Task: estimate the r2SCAN meta-GGA result for a (10-11) slab of VN (P-62m).
Answer: vacuum work function 4.24 eV
In experiments on VN (Fm-3m), the work function is 3.56 eV.

Q: What does r2SCAN meta-GGA give for Zr3Ti2Mn3 (P6/mmm) (ISPIN = 1)?
A: The ρ_calc is 6.85 g/cm³, the E_coh per atom is 4.45 eV per atom and the DOS(E_F) is 0.88 per eV per atom.